First-principles data

| crystal | symmetry | case | theory | remark | result |
|---|---|---|---|---|---|
| isolated Co adatom on Cu(100) whose top layer contains Al at a fraction of 1/4 | - | - | transition-state theory on RPBE with r2SCAN+rVV10's prefactor | not checked against measurements; the added element's arrangement is assumed; the prefactor is assumed, and may be tenfold off | exchange rate per path with a surface atom at 25 °C 0.48 s⁻¹; exchange rate per path with a surface atom at 100 °C 190 s⁻¹; exchange rate per path with a surface atom at 250 °C 170000 s⁻¹; exchange rate per path with a surface atom at 400 °C 7.5e+06 s⁻¹ |
| the reaction Mo(N(CH3)2)(NH2)* → Mo(N(CH3)2)(NH)* + H* on Mo/N-terminated β-Mo2N(001) | - | - | harmonic transition-state theory on r2SCAN+rVV10//rev-vdW-DF2 | the same calculation in rev-vdW-DF2 missed its lab check on barriers | decadic logarithm of the forward rate coefficient in s⁻¹ at 200 °C 1.7; decadic logarithm of the forward rate coefficient in s⁻¹ at 300 °C 3.8; decadic logarithm of the forward rate coefficient in s⁻¹ at 400 °C 5.2; log10 kb (s⁻¹ per site, unit coverages) at 300 °C 1.3 |
| monoclinic Ga2O3 | - | Li_Ga center, on the Ga site with 4 O neighbours at a mean 1.84 Å, net spin 2 μB at charge 0 and 1 μB at charge -1 | HISS | this method missed its lab check | acceptor ionization energy (0/−1) 1.97 eV; trap depth Ec − Et (0/−1) 3.42 eV |
| 4H-SiC | P63mc | Ti on Si's site next to a vacancy of C, on the hexagonal site of C and the quasi-cubic site of Si, net spin 1 μB at charge +1 and 0 μB at charge 0 | DD-r2SCAN | the spin is unsure; a lower electronic state was found; such values missed their lab check | photon energy of vertical emission on electron capture at charge +1, if radiative 1.51 eV; vertical photoionisation energy for electron release from charge state 0 2.44 eV; photon energy of vertical emission on hole capture at charge 0, if radiative 1.07 eV; optical ionization energy (vertical) for hole detrapping from charge +1 1.99 eV |